{"compound": "H_i in a-InGaZnO₄", "system": "168-atom sample no. 5", "method": "r2SCAN", "remark": "a learned potential made the glass; not checked against measurements", "⟨E⟩ over all O sites minus E of the most stable configuration found, charge state +1 [eV]": 0.88, "std. dev. of E over all O sites, charge state +1 [eV]": 0.40}